Simulation summary

| formula | system | theory | remark | bond length O-Ta [Å] | bond length O-Hf [Å] | hydrogen-bond length from H to its acceptor (accepted from O) [Å] | height above the adsorbate-free surface's top heavy atom [Å] |
|---|---|---|---|---|---|---|---|
| silanol-terminated SiO2 (α-cristobalite, (101) face) with 4.9 single ≡Si–OH sites per nm² | O atom (in Cl3H3HfO4Ta; bonded to Ta and Hf; accepting an H bond from O) of the adsorbed product of the step Ta-O-H* + HfCl4 → Ta-O-HfCl3* + HCl (earlier: TaCl5 binds at O-H and loses Cl as HCl, then H2O replaces the grafted group's Cl with OH, releasing HCl (four times)), adsorbed at a surface density of 0.61 × 10¹⁴ per cm² | r²SCAN+rVV10 | the product may have lower forms | 1.91 | 2.00 | 1.86 | 1.4 |